| compound | system | method | remark | energy change on adsorption of the intact molecule (negative if bound) [eV] |
|---|---|---|---|---|
| amorphous HfO2 with 6.7 OH per nm² | trimethylgallium adsorbed on a full inhibitor layer of aniline (bound by aniline + OH* → C6H6N* + H2O; 4.2 per nm²), less one molecule per cell,, 1.19 nm² cell | rev-vdW-DF2//r²SCAN+rVV10 | not checked against measurements; one patch of a glass that a learned potential made | -0.56 |